DFT results

An Al atom (in C4H10AlO; bonded to O and C, and to 2 N of the surface) of reacted AlMe2(OiPr) (split into C4H10AlO (on Al and N) and CH3 (on Al)) on clean AlN(10-10) surface (coverage 0.59 per nm²) was studied in r²SCAN on r²SCAN+rVV10 geometries (remark: other products may be lower), where its ground-state q_Bader(Al) equals 2.36 e, its final-state partial charge on Al from Bader analysis, including the charge of the core hole equals 2.49 e and its core-hole-induced increase in the adsorbate's Bader electron count (overestimates CT) equals 0.46.